First-principles data

Crystal; Symmetry; Case; Functional; Remark; Result
amorphous SiBCN with 8% H (modelled as Si28B24N54C8H10); -; one N2 molecule, at one cell's lowest site, centred 3.14 Å from the nearest atom of the undisturbed glass, closest contact N to H 2.78 Å; PBE0-D3(BJ) on r²SCAN+rVV10 geometries; "not checked against measurements; the glass is a bond-switching model; for the intact gas, which may also react with the glass"; gas insertion energy E_ins (w.r.t. the free gas, negative for binding) -0.36 eV
an extra Ru atom in amorphous AlN; -; charge +2, Fermi level at mid-gap, mean over cells' lowest sites; DD-PBE0 on r²SCAN geometries; "not checked against measurements; a learned potential made the glass"; dissolution energy with respect to a free Ru atom -2.18 eV
titanium disilicide (TiSi2); #70; gallium-for-titanium substitution; r2SCAN meta-GGA; not checked against measurements; dissolution energy of Ga with elemental bulk Ga and Ti as reference states 4.11 eV
amorphous Si4O5N2; -; one HF molecule, at one cell's lowest site, centred 2.6 Å from the nearest atom of the undisturbed glass, closest contact H to N 1.62 Å; r²SCAN+rVV10; "not checked against measurements; a learned potential made the glass; for the intact gas, which may also react with the glass"; "gas insertion energy E_ins (w.r.t. the free gas, negative for binding) -0.60 eV; solution-energy zero-point correction ΔE_ZPE 0.07 eV"
cobalt disilicide (CoSi2); #225; sodium-for-silicon substitution, chemical-potential range limited by precipitation of the pure elements or by vacancies forming spontaneously, without other compounds as competing phases; optB86b-vdW on r²SCAN geometries; not checked against measurements; "solution energy of Na under Co-rich conditions, relative to bulk Na 2.52 eV; solution energy of Na under Si-rich conditions, relative to bulk Na 3.19 eV"
SiN:H (Si-rich, amorphous, H content 13 at.%, model Si52N56H16); -; one H2O molecule, most favorable site in one cell, center to nearest glass atom 2.38 Å before insertion, shortest contact after insertion 2.06 Å for H–N; r²SCAN on r²SCAN+rVV10 geometries; "not checked against measurements; the glass is a bond-switching model; for the intact gas, which may also react with the glass"; gas insertion energy E_ins (w.r.t. the free gas, negative for binding) -0.26 eV
non-crystalline SiCN hydrogenated to 39 at.% H (cell formula Si36N22C28H54); -; one Xe atom, most favorable site in one cell, center to nearest glass atom 2.96 Å before insertion, shortest contact after insertion 3.05 Å for Xe–H; r²SCAN+rVV10; "not checked against measurements; the glass is a bond-switching model"; "gas insertion energy E_ins (w.r.t. the free gas, negative for binding) -0.39 eV; solution-energy zero-point correction ΔE_ZPE 0.01 eV"
rhenium (Re); #194; substitutional nickel impurity; PBEsol on r²SCAN geometries; not checked against measurements; impurity formation energy of Ni with μ_Ni = E_bulk(Ni) 0.03 eV
iridium(IV) oxide (IrO2); #136; H at a vacancy trap on the O sublattice, H with 3 Ir and 1 O neighbors, including O vacancy formation, chemical potentials from gaseous H2 for H and the pure element for O; PBEsol on rescaled r²SCAN geometries; not checked against measurements; "solution energy without ZPE correction 2.80 eV; E_sol incl. r2SCAN ZPE 2.84 eV"
scandium trialuminide (Al3Sc); #221; tungsten-for-aluminum substitution, chemical-potential range limited by precipitation of the pure elements or by vacancies forming spontaneously, without other compounds as competing phases; optB86b-vdW on r²SCAN geometries; not checked against measurements; "solution energy of W under Al-rich conditions, relative to bulk W 1.33 eV; solution energy of W under Sc-rich conditions, relative to bulk W 0.69 eV"
interstitial Tl atom in amorphous hydrogenated silicon nitride, a-SiN:H, containing 20 at.% H; -; charge state 0, averaged over the lowest-energy site in each cell; r2SCAN meta-GGA; "not checked against measurements; the glass is a bond-switching model; the guest binds to a flaw of the glass in some cells"; "E_sol vs. bulk Tl 1.70 eV; dissolution energy with respect to a free Tl atom -0.38 eV"
tantalum(IV) carbide (TaC); #225; Cl at a vacancy trap on the C sublattice, Cl with 6 Ta and 12 C neighbors, including C vacancy formation, chemical potentials from gaseous Cl2 for Cl and the pure element for C; RPBE on rescaled r²SCAN geometries; not checked against measurements; "solution energy without ZPE correction 3.65 eV; E_sol incl. r2SCAN ZPE 3.69 eV"
interstitial P in amorphous WN; -; relaxed from the largest voids, site-averaged; r2SCAN meta-GGA; "not checked against measurements; a learned potential made the glass; the glass settled further at some sites"; E_sol vs. bulk P 0.70 eV
interstitial ruthenium impurity in amorphous hydrogenated carbon (a-C:H, 36% H); -; total charge -1, EF halfway between the band edges, sample mean over cells with the metal at each cell's lowest-energy site; HSE06 on r²SCAN geometries; "not checked against measurements; the glass is a bond-switching model; the glass settled further in some cells"; dissolution energy with respect to a free Ru atom -2.09 eV
OsAl; #221; interstitial boron, lowest-energy site, B coordinated by 2 Al and 4 Os, referenced to α-rhombohedral B; r²SCAN+rVV10 on rescaled r²SCAN geometries; not checked against measurements; solution energy without ZPE correction 1.04 eV
zirconium(III) nitride (ZrN); #225; interstitial manganese; r2SCAN meta-GGA; not checked against measurements; impurity formation energy of Mn with μ_Mn = E_bulk(Mn) 7.14 eV